Calculated properties

Within r²SCAN+rVV10 and r²SCAN, ZnGa₂Te₂S₂ in P1 is found to have an average energy of the polar longitudinal-optic modes of 33 meV.
KN₅ in Pnma was studied in r2SCAN, where its average energy of the polar longitudinal-optic modes equals 22 meV.
Within r2SCAN, LaBiO₂Te in I4mm is found to have an average energy of the polar longitudinal-optic modes of 30 meV.
Within r2SCAN, RuPS in P2₁/c is found to have an average energy of the polar longitudinal-optic modes of 49 meV.